optB86b-vdW run on CdInPSe, (11-20) film, about 8 Å thick (on the ordered crystal's own axes), with As for the outermost P finished: electron affinity (EA) = 4.21 eV
DFT-r2SCAN run on Cs2LiCrBr6 (P-3m1), (10-10) surface, 12.9 Å film finished: electron affinity (EA) = 3.65 eV